Calculated properties

With r²SCAN+rVV10//rev-vdW-DF2, we obtain for the reaction SiH4* + Cl* → SiH3* + HCl* on Mo(110) precovered with 5.3 Cl per nm² (1.12 nm² cell) (remark: not checked against measurements; the layer rearranges into a higher form than its reference, and a lower one may exist; it may split as it lands; an adsorbed state may be short-lived) an energy change of the surface reaction, each species adsorbed on its own of 1.52 eV.

Calculations on *CH3NC(CH3)O → *CH3C(O)NCH2 + *H over Ru(10-15) with r²SCAN+rVV10//rev-vdW-DF2 (remark: not checked against measurements) yield an energy change of the surface reaction, each species adsorbed on its own of -0.06 eV.

With r²SCAN+rVV10, we obtain for the reaction Si-H* + HfCp2Cl2 → Si-Hf(C5H5)Cl2* + CpH (HfCp2Cl2 = dichlorobis(cyclopentadienyl)hafnium) on Si(100)-(2×1):H with one H per dimer atom (in-plane cell area 1.18 nm²) (remark: not checked against measurements) a ΔE, separated reactants → adsorbed products of 0.87 eV, a ΔE_rxn (separated reactants → separated products) of 0.96 eV and a product desorption energy of 0.08 eV.

Calculations on the reaction O-H* + MoCl5 → O-MoCl4* + HCl at a full inhibitor layer of 1,3-diisopropylimidazol-2-ylidene (bound by IiPr + H* → C9H17N2*; 0.7 per nm²) on amorphous SiO2 with 4.1×10¹⁴ OH/cm² (in-plane cell area 1.45 nm²) with HSE06-D3(BJ)//r²SCAN+rVV10 (remark: not checked against measurements; one patch of a glass that a learned potential made; the slab has a lower form) yield a ΔE, separated reactants → adsorbed products of -1.45 eV and a ΔE_rxn (separated reactants → separated products) of -0.86 eV.

Calculations on SiH4* + Cl* → SiH3* + HCl* on Rh(111) predosed to 6.0 Cl per nm² (slab cell with a surface area of 1.01 nm²) with RPBE//rev-vdW-DF2 (remark: not checked against measurements; a pose with a barely broken bond is lower; an adsorbed state may be short-lived; it may split as it lands; a bond is so stretched that an adsorbate may be little more than its pieces) yield an energy change of the surface reaction, each species adsorbed on its own of -0.12 eV.

With rev-vdW-DF2, we obtain for the elementary step SiH2F2* + * → SiHF2* + H* on tetragonal WSi2(112) with Si termination (remark: not checked against measurements) an energy change of the surface reaction, each species adsorbed on its own of -1.11 eV.

With r²SCAN+rVV10//rev-vdW-DF2, we obtain for the reaction TiH(CH3)Cl2* + H* → Ti(CH3)Cl2* + H2* on Al-terminated γ-TiAl(110) (remark: this method puts whole depositions too far uphill; the energy of spin polarization is rev-vdW-DF2's; the slab's lower magnetic state isn't used) an energy change of the surface reaction, each species adsorbed on its own of 1.26 eV.

With optB88-vdW//rev-vdW-DF2, we obtain for the reaction Co(CH3NC(CH3)NCH2)* → Co* + CH3NC(CH3)NCH2* on Co/Si-terminated CoSi(100) precovered with 6.8 SiCl per nm² (slab cell with a surface area of 1.17 nm²) (remark: this method puts whole depositions too far uphill; the layer rearranges into a higher form than its reference, and a lower one may exist; an adsorbed state may be short-lived; the layer has a lower arrangement that the search missed) an energy change of the surface reaction, each species adsorbed on its own of -0.46 eV.